First-principles data

Nb4Pt (C2/m), (100) surface, 19.9 Å film
functional: SOGGA
work function φ: 3.62 eV

V2Cl3Br3 (P-62m), Cd substituting for V, 1 in 6
functional: BEEF-vdW
average DOS within approximately ±0.4 eV of the Fermi level: 0.568 states/eV per atom
spin polarization around the Fermi energy: 98.79 %
net spin magnetisation per cell: 9 μB
max. atomic spin moment m_s: 1.882 μB

MgZn3Se3Te (R3m)
functional: r2SCAN meta-GGA
cell volume per atom: 25.1 Å³/atom

Sr3CaS4 (P4/mmm)
functional: HSE06 hybrid DFT
calculated minimum vertical band gap: 3.437 eV

Zr5Ir3 (P6_3/mcm), Rh_Ir center, 1 out of 12
functional: HSE06 hybrid DFT
remark: doubtful: it includes the strain energy of another functional's geometry
substitution energy E_sub: 0.27 eV

chalcopyrite silver aluminum diselenide (I-42d)
functional: HSE06 hybrid DFT
B_0: 57 GPa

CaYRh4Ge4 (P4/mmm), Zr_Y center, 1 out of 4
functional: r2SCAN meta-GGA
a: 4.109 Å
lattice parameter c: 10.34 Å
⟨d⟩ from the doped site to its 16 NNs: 3.202 Å
volume change per atom: -0.936 %

Mg2ZnSi (Amm2)
functional: DFT (PBEsol)
lowest zone-center optical phonon frequency (negative if imaginary): 143.3 1/cm

Sn3Te2S2 (P-1), Se substituting for Te, 1 in 10
functional: r2SCAN meta-GGA
a: 4.082 Å
b lattice parameter: 6.954 Å
lattice parameter c: 7.879 Å
⟨d⟩ from the doped site to its 5 NNs: 3.030 Å
volume change per atom: -0.698 %

BaPbOsO6 (P312), neutral Xe interstitial, 27-atom cell
functional: DD-r²SCANH
calculated maximum bandgap in the neighbourhood of the Fermi energy: 1.018 eV
calculated occupied-unoccupied gap: 0.817 eV

TiNb2Ru4Al (R-3m)
functional: EV93
average DOS within approximately ±0.4 eV of the Fermi level: 0.570 states/eV per atom

L12 TiPt3, Zr_Ti center, 25% Zr-doped
functional: DFT-LDA
average DOS within approximately ±0.4 eV of the Fermi level: 0.649 states/eV per atom

RhAl2Cu2 (P4/m)
functional: DFT (PBEsol)
a: 6.209 Å
lattice parameter c: 3.325 Å
crystallographic density D_x: 7.358 g/cm^3
average nearest-neighbor distance ⟨d_NN⟩: 2.539 Å
mean Rh–neighbor distance (12 nearest neighbors): 2.647 Å

Y2BiO2 (I4/mmm)
functional: r²SCAN+SOC
average DOS within approximately ±0.4 eV of the Fermi level: 0.128 states/eV per atom

Mg9InSn2 (P4/mmm), Pb_In center, 1 out of 4
functional: DFT (PBEsol)
average DOS within approximately ±0.4 eV of the Fermi level: 0.392 states/eV per atom

HfZr3Co4Zn2 (C2)
functional: r2SCAN meta-GGA
heat of formation: -0.28 eV atom⁻¹

Zr3Ru2NiGa3(10-10) surface (P-62m), 18.4 Å thick layer
functional: r2SCAN meta-GGA
average DOS within approximately ±0.2 eV of the Fermi level: 0.631 states/eV per atom

InAl5N5As (P3m1), Sn_In center, 1 out of 4
functional: HSE06 hybrid DFT
substitution energy E_sub: 0.45 eV

BiSb3S3Te3, Mg substituting for Bi in a sheet, 1 in 4
functional: DFT (PBEsol)
a: 4.059 Å
b lattice parameter: 7.044 Å
thickness between the outermost atoms: 7.415 Å
⟨d⟩ from the doped site to its 6 NNs: 2.795 Å
relative change in area per atom: -1.128 %

KNa2P (Fm-3m)
functional: SCAN+rVV10
CBM effective mass: 0.17 mₑ

RuNiCu (P3m1), Ni_Cu[0] center, periodic cell with 27 atoms
functional: r2SCAN meta-GGA
average outward relaxation of the first-neighbor shell around the defect: -0.017 Å
maximum atomic displacement in the host lattice: 0.045 Å

BaSrHf2O6 (Pm)
functional: r²SCANh
calculated band-gap energy: 4.71 eV

Zr3Fe2Ir(1 1 0) surface (P4/mmm), 4.5 Å thick layer
functional: DFT (PBEsol)
average DOS within approximately ±0.2 eV of the Fermi level: 1.145 states/eV per atom
spin polarization around the Fermi energy: -41.16 %
max. atomic spin moment m_s: 1.559 μB

Pt2B (P6_3/mmc), Au_Pt center, 1 out of 16
functional: rVV10
substitution energy E_sub: 0.61 eV

TaCoAl2 (P4/mmm), (110) surface, 6.0 Å film
functional: HSE06 hybrid DFT
average DOS within approximately ±0.2 eV of the Fermi level: 0.297 states/eV per atom
max. atomic spin moment m_s: 1.704 μB

Hf4ZrC5(1 1 0) surface (I4/m), 5.2 Å thick layer
functional: DFT (PBEsol)
work function φ: 3.73 eV

KCuTe(11-20) surface (P-6m2), 19.7 Å thick layer
functional: DFT-LDA
CBM depth below vacuum: 3.01 eV

Cs2AgGaCl6 (Fm-3m)
functional: r2SCAN meta-GGA
cell volume per atom: 27.1 Å³/atom

ZnAlGaSiAs4 (I-4)
functional: DFT-LDA
B_0: 76 GPa

NaH3Co2Mo2O10 (C2/m), Ga substituting for Co, 1 in 4
functional: HSE06 hybrid DFT
remark: doubtful: the cell isn't fully relaxed
calculated maximum bandgap in the neighbourhood of the Fermi energy: 2.866 eV
calculated occupied-unoccupied gap: 0.074 eV
net spin magnetisation per cell: 8 μB
max. atomic spin moment m_s: 2.693 μB

Ti2MoC2Si (P-6m2), P_C center (next to 3 Mo and 3 Ti), 1 out of 16
functional: r²SCAN+D3(BJ)-ATM
average DOS within approximately ±0.4 eV of the Fermi level: 0.368 states/eV per atom

Mg3La3Cu3As5P (P31m)
functional: vdW-DF2
remark: doubtful: it includes the strain energy of another functional's geometry
mixing enthalpy with respect to P3m1 MgLaCuP2 and P3m1 MgLaCuAs2: 5.080 meV atom⁻¹